Computed values

formula  symmetry  system  functional  remark  Fermi contact term for ⁶⁹Ga [MHz]  ⁶⁹Ga anisotropic hyperfine parameter b (A∥ = a + 2b) [MHz]
wurtzite gallium(III) nitride  -  Fe–Be complex (Fe_Ga–Be_Ga), charge -1, spin 5/2, about C1 symmetry, nucleus: Ga with 4 N at 1.94 to 1.96 Å, 3.21 Å from the atom with the most spin, mean of 2 alike  PBEsol on HSE06 geometries  the isotropic part lacks core polarization  9.58  1.07
β-gallia  C2/m  Li–F complex (Li_Ga–F_O), charge 0, spin 1/2, on the Ga site with 4 O at a mean 1.84 Å and the O site with 3 Ga at a mean 1.91 Å, about C1 symmetry, nucleus: Ga with 4 O at 1.82 to 1.86 Å, 3.31 Å from the atom with the most spin  PBEsol on HSE06 geometries  the isotropic part lacks core polarization  -21.7  0.66